Crystal & System & Functional & Remark & Result \\
\hline
reaction AlCpI* → AlI* + (Cp)* on Al/Cu-terminated η2-CuAl(001) (axes b < c < a) & - & harmonic transition-state theory on RPBE//rev-vdW-DF2 & the saddle has no imaginary mode on a rigid slab & log10 of the reverse rate constant in s⁻¹ at 300 °C, per site at unit coverages 5.6 \\
reaction Al(Me-amd)I2* → Al(Me-amd)I* + I* on Al-terminated NiAl(100) & Me-amd: N,N'-dimethylacetamidinate & harmonic transition-state theory on optB88-vdW//rev-vdW-DF2 & the same calculation in rev-vdW-DF2 missed its lab check on barriers; close to its periodic image, so may depend on the cell's size; no saddle was found on the path & log10 of the reverse rate constant in s⁻¹ at 300 °C, per site at unit coverages 9.3; log10 of the fraction of gas-phase collisions with the surface that lead to reaction at 300 °C 0.0 \\
dissociation of adsorbed SiH3CH3 into adsorbed CH3 and SiH3 on Si-terminated NiSi2(111) with 9.5 preadsorbed Cl atoms per nm² & lateral cell area: 1.15 nm² & harmonic transition-state theory on rev-vdW-DF2 & this method missed its lab check on clean surfaces' barriers; the surface itself rearranges; the layer rearranges into a higher form than its reference, and a lower one may exist; the barrier may be too high, as the path starts above the reactants' lowest state & log10 of the reverse rate constant in s⁻¹ at 300 °C, per site at unit coverages -3.7 \\
elementary step O2* → 2O* on Rh(211) with an O precoverage of 7.5 × 10¹⁴ atoms/cm² & lateral cell area: 1.07 nm² & harmonic transition-state theory on RPBE//rev-vdW-DF2 & the layer rearranges into a higher form than its reference, and a lower one may exist; no saddle, as the path falls straight to the products & log10 of the reverse rate constant in s⁻¹ at 300 °C, per site at unit coverages -0.2 \\